Computed values

We ran RPBE//rev-vdW-DF2 on cyclo[CH(SiI2)CHCHCHCH]_ads → cyclo[CH(SiI)CHCHCHCH]_ads + I_ads at the Si/Ti-terminated Ti5Si3(0001) surface (remark: not checked against measurements; the surface itself rearranges; the program warned about an electronic state) and found that its reaction energy for separately adsorbed reactants and products is -1.23 eV.
When a Ga atom (bonded to 5 O; to 4 O without the defect; 3.86 Å from the defect) at an O vacancy holding one H (charge +1; as H on metal; the missing O was bonded to 3 Ga; nearest metals Ga at 1.6 Å, Ga at 2.2 Å, Ga at 2.7 Å, Zn at 3.2 Å and Ga at 3.5 Å) in amorphous gallium-zinc oxide (2:1 Ga:Zn) is calculated with DFT (r2SCAN) (remark: not checked against measurements; a learned potential made the glass; without the cell's charged background, about 0.2 eV higher per unit of positive charge; with the core hole its sign may differ), the initial-state Ga 1s core-level binding energy shift relative to the Ga average in the defect-free film is 0.04 eV and the defect-induced initial-state shift in the Ga 1s binding energy of the same atom is -0.29 eV.